compound  symmetry  system  functional  result
CoAg  P4/mmm, no. 123  -  GGA-PBEsol  calculated density 10.09 g/cm^3; ⟨d_NN⟩ 2.640 Å; unit-cell parameter a 2.640 Å; unit-cell edge length c 3.938 Å; mean distance between the silver site and the 12 closest atoms 2.689 Å
GaAlN2  P3m1  -  GGA-PBEsol  calculated density 4.741 g/cm^3; ⟨d_NN⟩ 1.909 Å; unit-cell parameter a 3.146 Å; unit-cell edge length c 5.096 Å; minimum nearest-neighbour distance for Ga 1.933 Å
YSc3Al2N6  P3m1, no. 156  P3m1 order with 25% unlike pairs  r²SCAN  calculated density 4.593 g/cm^3; ⟨d_NN⟩ 2.193 Å; unit-cell parameter a 3.141 Å; unit-cell edge length c 30.61 Å
MoTaSe2Te2  P3m1  -  r2SCAN+D3(BJ)  calculated density 8.056 g/cm^3; ⟨d_NN⟩ 2.630 Å; unit-cell parameter a 3.494 Å; unit-cell edge length c 13.45 Å; mean distance between the tantalum site and the 6 closest atoms 2.679 Å
GdGa2AlO6  Cm  -  GGA-PBEsol  calculated density 5.697 g/cm^3; ⟨d_NN⟩ 1.879 Å; unit-cell parameter a 10.97 Å; lattice parameter b 3.359 Å; unit-cell edge length c 6.966 Å; lattice angle β of the conventional cell 107.6 degrees
ordered PbSi1.5Ge1.5C  R3m, no. 160  -  GGA-PBE  calculated density 6.048 g/cm^3; ⟨d_NN⟩ 2.211 Å; unit-cell parameter a 3.538 Å; unit-cell edge length c 56.28 Å; first-shell ⟨d⟩ at the Pb site 2.894 Å
In5P2As2Sb  R3m  -  GGA-PBEsol  calculated density 5.328 g/cm^3; ⟨d_NN⟩ 2.607 Å; unit-cell parameter a 4.304 Å; unit-cell edge length c 52.90 Å; mean distance between the indium site and the 4 closest atoms 2.641 Å
GeTiO3  P4mm, no. 99  -  GGA-PBEsol  calculated density 4.535 g/cm^3; ⟨d_NN⟩ 1.905 Å; unit-cell parameter a 3.719 Å; unit-cell edge length c 4.460 Å; mean distance between the germanium site and the 8 closest atoms 2.497 Å